Simulation summary

chalcopyrite CuGaS2 in I-42d, (110) facet, thickness t = 5.6 Å by PBEsol => surface energy 0.53 J m-2
Au3In in Pmmn, (100) facet, thickness t = 7.1 Å by PBEsol => surface energy 0.85 J m-2
beta-InGaO3, (100) facet, thickness t = 12.9 Å by SevenNet-0 (machine-learned potential) => surface energy 0.37 J m-2
Ta3CN2 in Amm2, (010) surface, 13.8 Å film by LDA (remark: doubtful: it includes the strain energy of another functional's geometry) => surface energy 3.67 J m-2
Sr2AgO4 in I4/mmm, (001) facet, thickness t = 18.7 Å by vdW-DF (remark: doubtful) => surface energy 0.82 J m-2
AgRhO2 in P63/mmc, (10-10) surface, 10.6 Å film by MACE-MPA-0+D3(BJ) (machine-learned potential) => surface energy 1.18 J m-2
MgZn4S4Se in R3m, (11-20) surface, 5.9 Å film by PBEsol+D3 (remark: doubtful: it includes the strain energy of another functional's geometry) => surface energy 0.75 J m-2
Ga3As2Sb in Cc, (010) facet, thickness t = 3.6 Å by PBEsol => surface energy 0.47 J m-2
NaCl-type BaS, (110) facet, thickness t = 8.9 Å by LDA => surface energy 0.77 J m-2
TaWGeSi3 in Amm2, (010) facet, thickness t = 4.6 Å by PBEsol => surface energy 2.20 J m-2
Ni in Fm-3m, (001) surface, 3.5 Å film by SevenNet-l3i5 (machine-learned potential) => surface energy 1.98 J m-2 [experiment: Ni (Fm-3m): mean surface energy 1.82 J/m²]
MoCo2B4 in Immm, (001) facet, thickness t = 12.4 Å by PBEsol => surface energy 2.67 J m-2